formula & case & functional & remark & ground-state Bader charge of Ta [e] & q$_{Bader}$(Ta) with the core hole (hole charge included) [e] & initial-state ΔBE(Ta 4f7/2) range across like atoms (max − min) [eV] \\
\hline
clean, distorted cubic TaN(100) surface & surface Ta atom (bonded to 5 N, and to N of the adsorbate; 0.6 Å below the adsorbate-free surface's top heavy atom; one of 3 alike) beside reacted Sn(NMe2)4 (split into C6H18N3Sn (on Ta) and C2H6N (on Ta)), coverage 0.65 per nm² & r2SCAN on r2SCAN+rVV10 geometries & the thin slab distorts; the surface is metastable, as it has a lower form; other products may be lower & 2.02 & 1.51 & 0.19 \\